Calculated properties

r²SCAN+rVV10 run on Bi2Ce4Fe [No. 139] finished: Ce 5d electron count per atom (filled states) = 2.3, Ce 5d-band center vs. EF (occupied states) = -2.19 eV, Ce 4f electron count per atom (filled states) = 1.2, Ce 4f-band center vs. EF (occupied states) = -0.79 eV, Fe 3d electron count per atom (filled states) = 6.9, Fe 3d-band center vs. EF (occupied states) = -2.29 eV